Simulation summary

- monoclinic ZrO$_{2}$ (P2$_{1}$/c, no. 14), strontium-on-zirconium substitution adjacent to a titanium-on-zirconium substitution, charge -2, atom: Sr with 7 O at 2.29 to 2.51 Å, part of the defect: r2SCAN ΔSCF (remark: such values missed their lab check, which had only other elements) ΔE$_{B}$(Sr 3d) relative to Sr_Zr (q = -2) 0.35 eV, initial-state contribution to the Sr 3d core-level shift relative to substitutional Sr on the Zr site in charge state -2 0.34 eV, final-state screening term in ΔE$_{B}$(Sr 3d) relative to Sr_Zr(q = -2) 0.01 eV